Simulation summary

| formula | symmetry | theory | result | experimental value |
|---|---|---|---|---|
| Ba$_4$Cu$_2$HgZnO$_8$ | No. 139 | r²SCAN | net magnetization 0.0 μB/atom | - |
| Cs$_2$Cu$_4$ClF$_{11}$ | No. 4 | r²SCAN | formation energy per atom -2.0 eV atom⁻¹ | - |
| Bi$_2$MoO$_6$ | No. 64 | r²SCAN | D$_{calc}$ 8.41 g/cc; energy relative to the most stable decomposition products 59 meV atom⁻¹; E$_{coh}$ per atom 4.71 eV atom⁻¹ | Bi2MoO6 (koechlinite, Pca21): density 8.29 g/cm³ (calculated from X-ray cell) |
| SrPt$_2$Ge$_2$ | No. 139 | r²SCAN | D$_{calc}$ 10.23 g/cc; E$_{coh}$ per atom 4.98 eV atom⁻¹; electronic DOS g(E$_F$) 0.37 per eV per atom | - |